DFT results

Yb-Pd-Pb compound YbPdPb (space group P-62m) | DFT-r2SCAN | energy of formation -0.74 eV per atom